First-principles data

[r²SCAN+rVV10] triclinic silver pyrosulfate (Ag2S2O7) (space group P-1): rigidity modulus = 13 GPa, modulus of elasticity = 37 GPa